{"formula": "LaPdO4", "sg": "P-1", "xc": "DFT (PBEsol)", "V/N [Å^3/atom]": 13.8}
{"formula": "YZnAl", "sg": "Imm2", "xc": "PET-MAD-S 1.6 (machine-learned potential)", "V/N [Å^3/atom]": 20.4}
{"formula": "PbMoSe4", "sg": "P-1", "xc": "HSE06 hybrid DFT", "V/N [Å^3/atom]": 26.3}
{"formula": "PdCu2Si", "sg": "P4/mmm", "xc": "DFT (PBEsol)", "V/N [Å^3/atom]": 12.4}